Computed values

Compound; Symmetry; System; Theory; Remark; Result
lone Al atom on a substrate-free pristine 1T-ZrS₂ single layer; -; -; HSE06+rVV10 on r2SCAN+rVV10 geometries; the same calculation in r2SCAN+rVV10 missed its lab check; binding strength at the deepest site, measured from the isolated atom (positive if bound) 2.54 eV
(0001) surface of β-Si₃N₄ covered with NH₂ (6.0 nm⁻²) and NH (6.0 nm⁻²); -; "reaction N-Si(SiCl3)Cl2* + NH2 → N-Si(SiCl3)Cl(NH2)* + Cl (ligand's substitution by a radical; following N-H* + Si2Cl6 → N-Si(SiCl3)Cl2* + HCl; the grafted Si is bonded to one NH of the surface; SiCl3 = trichlorosilyl), 1.50 nm² surface cell"; HSE06-D3(BJ)//r2SCAN+rVV10 with a ωB97M-V cluster correction; not checked against measurements; E_rxn (non-interacting reactants to non-interacting products) -0.03 eV
cyclo[CH₂CH₂CH₂CHCH](ads) → cyclo[CH₂CH₂CHCHCH](ads) + H(ads) over Al-terminated Ni₂Al₃ (101̄1); -; -; rev-vdW-DF2; not checked against measurements; energy of reaction with all species adsorbed separately -0.03 eV
bulk GaN (P63mc) in which tin occupies 2.78% of the nitrogen positions (impurity density 1.2×10²¹ cm⁻³); -; periodically doped with neutral impurities, r2SCAN cell parameters from before doping, excluding SOC; TASK on r2SCAN geometries; not checked against measurements; "total magnetization per dopant atom 1 μB; Sn magnetic moment 0.30 μB; magnetic moment on the neighbours of Sn 0.17 μB"
hydroxylated h-La₂O₃(0001) slab carrying 10.0 OH groups per nm²; -; those unreacted O-H bonds that were held in place (4 per cell) around the step O-H* + HfCl4 → O-HfCl3* + HCl, 1.2 nm² supercell; finite-field PBEsol; "not checked against measurements; one of several forms of this termination; the product may have lower forms; each bond is taken as a local mode"; post-reaction IR intensity summed over their stretching modes, with the field perpendicular to the surface 53 km/mol
bare Pd(111) following oxygen adsorption, 7.6 × 10¹⁴ cm⁻² O added; -; reaction O(g) → O(surface), surface unit cell of 0.79 nm²; RPBE//r2SCAN+rVV10; "r2SCAN+rVV10 missed its lab check; a rebuilt layer, which a real surface needn't reach; its electronic state is in doubt; r2SCAN+rVV10's magnetism here may be an artefact"; avg. reaction energy, zero to current coverage -3.43 eV
(101) surface of α-cristobalite SiO₂ with 4.9 Q³ silanols per nm²; -; "reaction O-P(NMe2)2* + H2O → O-P(NMe2)(OH)* + HNMe2 (co-reactant's ligand exchange; following O-H* + P(NMe2)3 → O-P(NMe2)2* + HNMe2; the grafted P is bonded to one O of the surface), 1.63 nm² surface cell"; r2SCAN+rVV10; so low a frequency is only rough; lower limit for the imaginary reaction-coordinate frequency of the activated complex 136 cm-1
reaction Ru(CH2CHCH2)2(cod)* → Ru(cyclo[CCH2CH2CHCHCH2CH2CH])(CH2CHCH2)2* + H* on Ru(0001) precovered with 1.9 CH2CHCH2 per nm²; -; 1.59 nm² cell, cod: 1,5-cyclooctadiene; rev-vdW-DF2; the barrier may be too high, as the path starts above the reactants' lowest state; "length of the breaking C-H bond in the transition state 1.34 Å; absolute value of the transition-state imaginary frequency, frozen slab 331 cm-1; total net Bader charge of the adsorbed species in the TS geometry -0.42 e; ZPE difference between transition state and initial state -0.20 eV"
surface reaction NH₃* + I* → NH₂* + HI* on an Al/Cu-terminated θ-CuAl₂(101) slab; -; -; RPBE//rev-vdW-DF2; not checked against measurements; energy of reaction with all species adsorbed separately 1.36 eV
RhSi; Pnma, orthorhombic; bound Br–vacancy pair, with the vacancy on the Si site,, 6 Rh and 4 Si around the bromine atom; DFT (r2SCAN); -; "smallest ħω of the three localized Br modes in a rigid host lattice 21 meV; Br LVM energy (middle of 3 modes, fixed host) 22 meV; highest Br vibrational frequency ħω in the rigid-lattice approximation 25 meV"
rutile TiO₂; P4₂/mnm, tetragonal; Au on the Ti site, charge +1, atom: Au with 6 O at 1.98 to 2.00 Å, part of the defect; HSE06 ΔSCF on r2SCAN geometries; "such values missed their lab check, which had only other elements; the frozen core may make Au's shifts too large"; Au 4f XPS chemical shift vs. Au on the Ti site (q = -3) 6.63 eV
nitrogen-vacancy–hydrogen complex near the interface of Si₃N₄-capped polar GaN; -; d = 1.4 Å into GaN, interface 1: Ga-polar GaN(0001)/Si₃N₄; HISS; "one site in one model; the passivant doesn't stay bonded at the defect; its depth differs with its charge; not checked against measurements"; "binding energy with respect to atomic H (positive = exothermic binding), q = +3 → +3 3.58 eV; binding energy with respect to atomic H (positive = exothermic binding), q = +2 → +2 4.11 eV; energy gain upon attaching an isolated hydrogen atom with the electron chemical potential at the VBM of GaN 4.22 eV; binding energy relative to an isolated H atom with the Fermi level at midgap of GaN (positive = bound) 2.86 eV"
aqueous transformation of the reactants HF and Ga(OH)₂(NHGaCl₂(H₂O))(H₂O) into the products Ga(OH)₂(NH₂)(H₂O) and GaFCl₂(H₂O); -; 1 M in pure H2O, no dissociation, no explicit solvent waters; PBE0-D3(BJ)/SMD//B3LYP-D4; "checked against only a few measurements; the continuum hydrates HF too weakly"; ΔG at 25 °C -27.5 kJ mol⁻¹
Rh; Fm3̄m, cubic; cleavage fracture on a (111) plane decorated with Fe_Rh substitutional defects, 1 Fe per 4 primitive in-plane unit cells (planar density 4.0 × 10¹⁴ cm⁻²), electrically neutral cell, fracture plane between layers initially 2.19 Å apart; DFT (r2SCAN); "this method missed its lab check; r2SCAN probably overstates the clean faces' magnetism"; "segregation energy per Fe atom from the bulk to the relaxed fracture surface (negative for an embrittler) 0.00 eV; relative change in relaxed cleavage energy compared with the pristine crystal 0.0 %"
antiparallel-stacked AlS bilayer (GaSe structure) in AbbA/CbbC stacking; -; site order: bottom to top, uppercase = anion; r2SCAN+rVV10; not checked against measurements; stacking energy relative to AbbA BaaB 3.80 meV per unit cell
gas-phase abstraction from the zirconium complex Zr(N(CH₃)₂)4 by H, yielding Zr(CH₃NCH₂)(N(CH₃)₂)3 and H₂; -; -; transition-state theory with Eckart tunneling on r2SCAN-D4//ωB97X-D3(BJ); not checked against measurements; "common logarithm of the high-pressure limiting rate coefficient in cm³ molecule⁻¹ s⁻¹ at 100 °C -8.7; common logarithm of the high-pressure limiting rate coefficient in cm³ molecule⁻¹ s⁻¹ at 200 °C -8.8; common logarithm of the high-pressure limiting rate coefficient in cm³ molecule⁻¹ s⁻¹ at 300 °C -8.8; common logarithm of the high-pressure limiting rate coefficient in cm³ molecule⁻¹ s⁻¹ at 400 °C -8.9"
reaction Ti(CH3CH(CH2)O)* → Ti* + CH3CH(CH2)O* on Si/Ti-terminated C54-TiSi2(131) (axes a < b < c); -; -; rev-vdW-DF2; -; "length of the breaking Ti-O bond in the transition state 3.06 Å; absolute value of the transition-state imaginary frequency, frozen slab 23 cm-1; total net Bader charge of the adsorbed species in the TS geometry -0.21 e; ZPE difference between transition state and initial state 0.02 eV"
vacuum-separated Hf₀.₅Zr₀.₅O₂ (011) slab containing 8 cation layers and constructed from the monoclinic structure (space group P21/c); -; Hf planes alternating with Zr planes, HF coverage: 3 per 38 Å² cell on each face; r2SCAN+rVV10; "not checked against measurements; sensitive to the arrangement of H"; "⟨d_bond⟩ in cation layer 1 from the higher-E_vac face 2.104 Å; ⟨d_bond⟩ in cation layer 2 from the higher-E_vac face 2.120 Å; ⟨d_bond⟩ in cation layer 3 from the higher-E_vac face 2.130 Å; ⟨d_bond⟩ in cation layer 4 from the higher-E_vac face 2.128 Å; ⟨d_bond⟩ in cation layer 5 from the higher-E_vac face 2.127 Å; ⟨d_bond⟩ in cation layer 6 from the higher-E_vac face 2.130 Å"
amorphous In-Ga-O with In:Ga = 1:2; -; "O atom (bonded to 1 In and 2 Ga; 2.43 Å from the defect) at interstitial H (charge -1; as a hydroxyl; nearest metals Ga at 2.4 Å, Ga at 2.6 Å, In at 2.7 Å, Ga at 2.9 Å and In at 2.9 Å)"; DFT (r2SCAN); "not checked against measurements; a learned potential made the glass; metals trap two of the electrons, and in HSE06 such forms are almost never as stable as charge +1; includes a lasting rearrangement of the glass; without the cell's charged background, about 0.2 eV higher per unit of positive charge; with the core hole its sign may differ"; "initial-state contribution to the O 1s binding energy shift from the average over O atoms in the defect-free film -0.13 eV; initial-state O 1s core-level shift (CLS) from the same atom's binding energy in the pristine structure 0.26 eV"
ZnInGaO₄; R3m, rhombohedral; Fe on the Zn site, modeled as ordered, net defect charge +1 e, 2S = 5, defects at 1 × 10²⁶ m⁻³, scattering by free carriers omitted; PBEsol (partly with r2SCAN force constants) + T-matrix and Boltzmann transport; "the same calculation in r2SCAN missed its lab check on dopants that give free carriers; leaves out scattering by the defect's spin or reorientation; the real, disordered material conducts heat much less well"; mean inverse phonon lifetime at 1.5 THz from the defect mass difference alone 0.013 ns⁻¹
baddeleyite-type HfO₂; -; H-W pair (Hᵢ–W_{Hf}), charge 0, spin 1/2, about C1 symmetry, nucleus: Hf with 7 O at 2.06 to 2.25 Å, 3.5 Å from the atom with the most spin; r2SCAN on HSE06 geometries; -; atomic spin population (Voronoi partitioning) 0.003 electrons
In₀.₅Ga₀.₅As(110) (clean surface); -; "etch step *AsH2 + *AsH → *As + AsH3(g) (AsH3 forming from AsH2 and a neighbouring AsH; once the site has reacted with 3 HBr), 1.46 nm² supercell"; transition-state theory on r2SCAN+rVV10; "not checked against measurements; a higher saddle may lie on the way; the alloy is an ordered stand-in; the initial surface may have a lower form"; "log10 rate constant for passage through the transition state (s⁻¹, T = 25 °C) -16.1; log10 rate constant for passage through the transition state (s⁻¹, T = 250 °C) -3.3; log10 rate constant for passage through the transition state (s⁻¹, T = 600 °C) 3.6"
h-BN-like ZnO with 41.7% Ca substitution on the cation sublattice, layers constrained to be planar; -; zero pressure, one Zn₂₈Ca₂₀O₄₈ SQS; DFT (LDA); not checked against measurements; "a lattice parameter 3.593 Å; lattice constant c 4.545 Å"
sphalerite-type CdTe; -; Na on the Cd site, charge -1, atom: Te with 3 Cd at 2.79 Å and 1 Na at 2.95 Å, 2.9 Å from the defect; r2SCAN ΔSCF; such values missed their lab check, which had only other elements; "Te 3d core-level shift relative to the perfect crystal -0.64 eV; initial-state contribution to the Te 3d core-level shift relative to the perfect crystal -0.74 eV; screening contribution to the Te 3d binding-energy shift with respect to the pristine crystal 0.10 eV"
Cl-doped amorphous In-Zn-O (one Cl_O, In:Zn = 5:1); -; at an O site with original In–O bond lengths of 2.04, 2.07 and 2.11 Å; DD-PBE0; "a learned potential made the glass; not checked against measurements; one site in one model; it settled at another place or with other bonds"; Fermi level, counted upwards from the conduction band minimum, at which the ion takes two electrons and parts into a neutral O vacancy and a distant ion (charge +1) 0.78 eV
gaseous LaCp; -; name: (cyclopentadienyl)lanthanum; binary-encounter-Bethe (BEB) theory on G0W0 levels//ωB97X-D3(BJ); "not checked against measurements; a ground state's spin is unsure; spin-contaminated"; "total electron-impact ionization cross section at the peak 21.1 Å²; incident electron energy at maximum ionization cross section 56 eV"
bare WC(0001), ending in W; -; ordered monolayer of the thiol C12H26S (R-SH → RS* + ½ H2, R = dodecyl); rev-vdW-DF2; "not checked against measurements; a small difference, which magnifies errors"; "reaction energy per additional molecule as coverage goes from 3.90 to 4.55 nm⁻² (negative if favourable) -3.0 eV; reaction energy per additional molecule as coverage goes from 4.55 to 5.47 nm⁻² (negative if favourable) -1.5 eV"
Si dangling-bond defect of the Si_2O≡Si type near the interface of HfO₂ on Si(001); -; 0.6 Å into the Si from interface 2, the lower (001) face of Si against HfO2, total charge 0, reaction: Si• + H2O → Si-OH + H; r2SCAN+rVV10; "one path at one site in one model; the released atom ends up bonded, not free; the start was held apart, and is no minimum; the path dips below its start; not checked against measurements"; energy difference between final and initial states, E_f − E_i -0.58 eV
SiH₄* scission to SiH₃* + H* on Si-terminated PtSi (011) (axis convention b < a < c) precovered by 17.7 Pt nm⁻²; -; 1.58 nm² surface supercell; RPBE//rev-vdW-DF2; the saddle has no imaginary mode on a rigid slab; TS energy vs. gas-phase reactant 0.33 eV
ZrSiO₄; I4₁/amd, tetragonal; H-Al pair (Hᵢ–Al_{Si}), charge +1, spin 1/2, about C1 symmetry, nucleus: H with 1 O at 0.98 Å and 1 Zr at 2.53 Å, part of the defect, 2.53 Å from the atom with the most spin; r2SCAN on HSE06 geometries; -; "isotropic hyperfine constant a of the ¹H nucleus 0.69 MHz; T(¹H) (A∥ = A_iso + 2T) 2.97 MHz; atomic spin population (Voronoi partitioning) 0.000 electrons"
α-AlF3(01-12) at its fivefold site; -; ligand transfer F* + Al(C2H5)3 → C2H5* + AlF(C2H5)2, which hands C2H5 to a top Al atom (originally bonded to 5 F), 1.92 nm² cell; ωB97M-V//r2SCAN+rVV10; "r2SCAN+rVV10 missed its lab check on barriers; a higher saddle may lie on the way; a lower path may exist"; "reaction barrier with respect to the adsorbed reactant 0.80 eV; transition-state energy relative to the separated reactants -1.42 eV; barrier for the reverse step, starting from an intermediate 0.15 eV"
amorphous In-Ga-Zn oxide (In:Ga:Zn = 2:3:1); -; "Ga atom (bonded to 4 O; 3.40 Å from the defect) (the lower in coupling of 2 such) at an O vacancy holding one H (charge -1; as H on metal; the missing O was bonded to 2 In, 1 Ga and 1 Zn; nearest metals In at 2.1 Å, Zn at 2.1 Å, Ga at 2.3 Å, In at 2.9 Å and Ga at 3.4 Å)"; HSE06 on r2SCAN geometries; "such values missed their lab check; a learned potential made the glass; it may ionize in a larger cell; metals trap two of the electrons, and in HSE06 such forms are almost never as stable as charge +1"; C_Q (e²qQ/h) of ⁷¹Ga -13.8 MHz